{"compound": "Rh4Co", "space_group": "No. 87", "system": "neutral Co vacancy, Co-rich environment, 30 atoms per supercell", "method": "DFT-r2SCAN", "remark": "doubtful", "formation energy [eV]": 1.59}
{"compound": "TiCu2Al3", "space_group": "Pm", "system": "neutral Ti-on-Al antisite (site 1 of 3), 24-atom cell, from the pure elements", "method": "DFT-PBEsol", "formation energy [eV]": 0.29}
{"compound": "TaWSi", "space_group": "Pnma", "system": "neutral Si vacancy, 24-atom cell, from the pure elements", "method": "DFT-r2SCAN", "formation energy [eV]": 2.45}
{"compound": "Ga4Al4AsSb7", "space_group": "P1", "system": "neutral Al vacancy (site 3 of 4), 32-atom cell, from the pure elements", "method": "r²SCAN+D3(BJ)", "remark": "doubtful", "formation energy [eV]": 2.72}
{"compound": "Sr5Cu3", "space_group": "No. 69", "system": "neutral Cu vacancy (8-fold site), Cu-rich environment, 32 atoms per supercell", "method": "SOGGA11", "remark": "doubtful: it includes the strain energy of another functional's geometry", "formation energy [eV]": 0.53}
{"compound": "BiSb2GaTe6", "space_group": "No. 8", "system": "neutral Te vacancy (site 4 of 6), 30-atom supercell, elemental reference states", "method": "rVV10", "formation energy [eV]": 0.96}
{"compound": "Cd3Zn4S4Se3", "space_group": "No. 160", "system": "neutral Cd vacancy (site 3 of 3), 42-atom supercell, elemental reference states", "method": "DFT (LDA)", "remark": "doubtful: it includes the strain energy of another functional's geometry", "formation energy [eV]": 3.73}
{"compound": "TiIrSi", "space_group": "No. 62", "system": "neutral Ir-on-Si antisite defect, 24-atom supercell, elemental reference states", "method": "r²SCAN+D3(BJ)-ATM", "formation energy [eV]": 2.33}